Computed values

* ordered CuScS1.5Te0.5 in C2: r2SCAN+SOC formation energy -1.28 eV per atom
* CuWTi in P4/nmm, +3.6% biaxial (110) strain at constant perpendicular cell length: BEEF-vdW average DOS within approximately ±0.2 eV of the Fermi level 0.580 states/eV per atom, ΔE vs. the undeformed cell 42.42 meV atom⁻¹, average of the two in-plane principal stresses (tension taken as positive) 11.61 GPa
* ordered In0.5Ga0.5Sb0.75As0.25 in P3m1, +1.5% isotropic strain within the (0001) plane: r2SCAN cell volume per atom 31.2 Å^3/atom
* Ga3AlN4 in I-42m: B1WC calculated band gap 3.51 eV [observed: Al0.25Ga0.75N (alloy): optical gap 4.2 eV (film, nanostructure, 10 K, approximate absorption edge, waveguide layer in GaN quantum dot heterostructure, photoluminescence excitation)]
* chalcopyrite-type ZnSiP2: HSE06 cell volume per atom 19.1 Å^3/atom
* SnPtS2Te2 in P2/m, -3.6% uniaxial strain along [100]: HSE06+D3(BJ) cell volume per atom 23.3 Å^3/atom
* YSc2GaN in P4/mmm: r2SCAN+rVV10 average DOS within approximately ±0.2 eV of the Fermi level 0.435 states/eV per atom
* InPt2Sc in P4/mmm: HSE06 (remark: without LO-TO splitting) highest phonon wavenumber at q = 0 (without LO–TO splitting) 300 1/cm
* AuCaGe in P-6m2, constrained to the BaAuGe lattice: PBEsol+SOC average DOS within approximately ±0.2 eV of the Fermi level 0.487 states/eV per atom
* SrMo2Si2C in P4/mmm: r2SCAN average DOS within approximately ±0.4 eV of the Fermi level 0.422 states/eV per atom
* AuLi2Cl in Fm-3m: PBEsol orientationally averaged effective hole mass (harmonic average) 0.201 m0
* ordered Cs0.5K0.5NaTe in P4mm: r2SCAN effective mass of electrons 0.26 m0
* ordered Fe4CoSn0.5Ge0.5 in I4/mmm: PBEsol polycrystalline shear wave velocity 2.978 km/s, Debye temperature ΘD from the average sound velocity 437.6 K
* NiSrSi in P4/nmm: PET-OMat-S (machine-learned potential) elastic stiffness c11 98.22 GPa, elastic stiffness c12 -9.55 GPa, elastic stiffness c13 3.32 GPa, elastic stiffness c33 -1.03 GPa, elastic stiffness c44 0.78 GPa
* rhombohedral Ca3SiO5, -3.6% isotropic strain within the (10-10) plane: r2SCAN lowest ω_opt(Γ) (< 0 if imaginary) 12.53 1/cm
* Pb3Si4Ge in Pm: r2SCAN average DOS within approximately ±0.4 eV of the Fermi level 0.207 states/eV per atom, maximum zone-centre phonon frequency ω_max of the modelled cell 438.2 1/cm, Pb3Ge5–Pb3Si5 mixing energy (Pmm2 endmembers as reference) 10.77 meV atom⁻¹